First-principles data

## holmium nickel boride HoNiB$_{4}$ in I4/mmm, #139, (111) face, terminated by 3 B, with 4 B beneath
r2SCAN results
electron work function: 4.28 eV

## copper scandium sulfide CuScS$_{2}$ in P3m1, #156, chlorine-for-sulfur substitution (ClS), under growth conditions most conducive to the defect, on the 1a site at (0, 0, 0.62)
r2SCAN with HSE06 band edges results
formation energy at the VBM for charge state +1: -0.19 eV
formation energy at the VBM for charge state 0: 1.67 eV

## CuGaSeTe in Cc, #9, iron-for-copper substitution (FeCu)
r2SCAN+rVV10 with HSE06 band edges results
(0/+) thermodynamic transition level above the valence band edge: 0.61 eV
(0/+) thermodynamic transition level below the conduction band edge: 0.74 eV

## La3BO3N2 in Pnma, (001) surface, ending in La over O, from the bulk band edges
r2SCAN results
E$_{vac}$ − E$_{VBM}$: 2.91 eV

## trilithium heptaphosphide (Li$_{3}$P$_{7}$) in P2$_{1}$2$_{1}$2$_{1}$, #19
r2SCAN with HSE06 band edges results
p-type Fermi-level pinning energy relative to the valence band maximum: 0.33 eV
n-type Fermi-level limit below the conduction band edge: 1.01 eV

## lead selenide Pb$_{6}$Se$_{5}$ in C2/m, #12, (010) face, terminated by a half-occupied layer of Pb$_{2}$Se, with 2 Pb beneath
r2SCAN+rVV10 results
azimuthally averaged tensile surface stress: 0.0 N/m

## barium hexaboride (BaB$_{6}$) in Pm$\bar{3}$m, #221, neutral vacant boron site (VB), μ_B at the B-rich limit
r2SCAN results
defect formation enthalpy ΔH$_{f}$: 4.88 eV

## Cu2GeS3 in Imm2, interstitial Cu, in the growth that favours it most
r2SCAN with HSE06 band edges results
energy of defect formation with the Fermi level at the gap centre: 1.49 eV

## hcp rhenium in P6$_{3}$/mmc, #194, (0001) face, Re-terminated, with Re beneath
r2SCAN results
outward shift δz of outer Re atoms with respect to mid-slab: -0.09 Å

## lithium strontium phosphide Li$_{4}$SrP$_{2}$ in R$\bar{3}$m, #166, carbon-for-phosphorus substitution (CP)
r2SCAN with HSE06 band edges results
full width at half maximum of the emission band at 300 K for hole capture at charge -1: 0.38 eV

## In3AsSe3 in Cm, self-trapped electron
r2SCAN+rVV10 results
remark: no self-trapped carrier was found
E$_{ST}$: 0.00 eV

## tungsten molybdenum selenide W$_{3}$MoSe$_{8}$ in P$\bar{6}$m2, #187, (0001) face, Se-terminated, with W, Se, Se and Mo beneath, from the bulk band edges
r2SCAN+rVV10 results
E$_{vac}$ − E$_{VBM}$: 5.06 eV

## Y3Ga5O12 in Ia-3d, Mg on Y's site
r2SCAN with HSE06 band edges results
remark: further charges may be stable
emission linewidth at 300 K for electron capture by the 0 charge state: 0.68 eV

## Sc$_{1.5}$Zr$_{1.5}$Fe$_{2}$Si$_{3}$ in Cmcm, #63, random solid solution
r2SCAN results
cell volume per atom: 16.0 Å3/atom

## PbB4O7 in Pmn21, Cl on O's site, site 2a at 0 0.76 0.39
r2SCAN with HSE06 band edges results
remark: further charges may be stable
(0/+) thermodynamic transition level above the valence band edge: 5.17 eV
(0/+) thermodynamic transition level below the conduction band edge: 0.46 eV

## RbAuUSe3 in Cmcm, (010) surface, ending in half a plane of Rb over 2 Se
r2SCAN+rVV10 results
sphere-integrated magnetic moment of the topmost uranium atoms: 2.02 μB

## strontium tin oxide SrSnO$_{2}$ in Pmmn, #59, (001) face, Sn-terminated, with 2 O beneath
r2SCAN+rVV10 results
E$_{cleav}$: 27.2 meV Å⁻²
E − E$_{VBM}$ of occupied surface states: 0.22 eV
azimuthally averaged tensile surface stress: 0.1 N/m

## Ni$_{0.5}$Rh$_{1.5}$Ge in Pnma, #62, random solid solution
r2SCAN results
cell volume per atom: 13.4 Å3/atom

## Ba$_{2}$RhPdIn$_{6}$ intermetallic in Immm, #71, (011) face, Pd-terminated, with Ba beneath
r2SCAN results
electron work function: 3.44 eV

## Y4SiSe3 in I4/mmm, Si and Y on each other's sites, charge: 0
r2SCAN results
energy required to interchange two atoms on nearby lattice sites: 9.73 eV

## CuLa$_{3}$S$_{7}$Si in P6$_{3}$, #173, (11$\bar{2}$0) face, terminated by a half-occupied layer of Cu$_{2}$Si$_{2}$S$_{2}$, with 2 S beneath
r2SCAN results
calculated electronic band gap of the surface: 1.86 eV

## alpha-quartz SiO2 in P3221, S on O's site next to Zr on Si's site
r2SCAN results
association energy (positive = bound) for ($\mathrm{S_{O}}$-$\mathrm{Zr_{Si}}$)$^{•}$ formed from $\mathrm{S_{O}}^{•}$ + $\mathrm{Zr_{Si}}^{×}$: 0.81 eV
association energy (positive = bound) for ($\mathrm{S_{O}}$-$\mathrm{Zr_{Si}}$)$^{×}$ formed from $\mathrm{S_{O}}^{×}$ + $\mathrm{Zr_{Si}}^{×}$: 0.18 eV
association energy (positive = bound) for ($\mathrm{S_{O}}$-$\mathrm{Zr_{Si}}$)′ formed from $\mathrm{S_{O}}^{×}$ + $\mathrm{Zr_{Si}}$′: 0.57 eV

## beryllium telluride (BeTe) in F$\bar{4}$3m, #216, tellurium vacancy migration, ion charge: -2, path: the easiest
r2SCAN on a learned potential's paths results
migration barrier: 2.27 eV

## silicon (Si), interstitial nickel atom complexed with substitutional indium ($\mathrm{Ni_{i}}$–$\mathrm{In_{Si}}$)
HSE06 results
association energy (positive = bound) for Fermi energy at the valence band edge: 0.74 eV
association energy (positive = bound) for Fermi energy at mid-gap: 0.18 eV
association energy (positive = bound) for Fermi energy at the conduction band edge: 0.10 eV
association energy (positive = bound) for neutral defects: 0.62 eV